DFT results

crystal, system, method, remark, energy relative to 0.5 perovskite SrTiO3 + 0.5 perovskite BaTiO3 [meV per formula unit]
perovskite SrTiO3/BaTiO3 (001) superlattice, "2 and 2 cation planes in turn, stress-free", r²SCAN+rVV10, not checked against measurements, 16.6